First-principles data

1. NaSnF2I (P21/m): hybrid DFT (HSE06) ρ 4.293 g/cm3, nearest-neighbor distance averaged over all atoms 2.450 angstrom, a-axis length 7.219 angstrom, b 4.148 angstrom, unit-cell edge length c 8.120 angstrom, conventional unit cell angle β 102.7 °
2. Mn2PdAl3 (P4/mmm), AFM, alternating (110) planes: DFT-PBEsol ρ 6.212 g/cm3, nearest-neighbor distance averaged over all atoms 2.578 angstrom
3. Au2N4TeSe (P-1), P-1 atomic arrangement with 67% mixed pairs: r2SCAN+D3(BJ) ρ 5.659 g/cm3, nearest-neighbor distance averaged over all atoms 1.793 angstrom, a-axis length 7.301 angstrom, b 7.477 angstrom, unit-cell edge length c 8.902 angstrom
4. MgZnAl4Se8 (R3m): hybrid DFT (HSE06) ρ 4.500 g/cm3, nearest-neighbor distance averaged over all atoms 2.490 angstrom, a-axis length 7.561 angstrom, unit-cell edge length c 18.54 angstrom, average first-shell bond length around the Al site 2.550 angstrom
5. Hg2Mg2SSe3 (P3m1): hybrid DFT (HSE06) ρ 5.534 g/cm3, nearest-neighbor distance averaged over all atoms 2.574 angstrom, a-axis length 4.249 angstrom, unit-cell edge length c 13.80 angstrom, average first-shell bond length around the Hg site 2.636 angstrom
6. Ba2Mg6Si2Ge (Imm2): DFT (r2SCAN) ρ 3.190 g/cm3, nearest-neighbor distance averaged over all atoms 2.873 angstrom, a-axis length 9.219 angstrom, b 14.66 angstrom, unit-cell edge length c 8.462 angstrom
7. cadmium zirconate (R-3): hybrid DFT (HSE06) ρ 6.303 g/cm3, nearest-neighbor distance averaged over all atoms 2.085 angstrom, a-axis length 5.542 angstrom, unit-cell edge length c 14.96 angstrom, avg. NN distance at the Cd site (6 neighbors) 2.351 angstrom
8. BaTa4S6 (P4/mmm): DFT (r2SCAN) ρ 7.989 g/cm3, nearest-neighbor distance averaged over all atoms 2.536 angstrom, a-axis length 4.825 angstrom, unit-cell edge length c 9.408 angstrom, average first-shell bond length around the S site 2.469 angstrom